DFT results

Within r2SCAN meta-GGA, HfCuF6 (R-3m) (on the lattice of HfAgF6) is found to have a magnetic moment per atom of 0.12 μB/atom.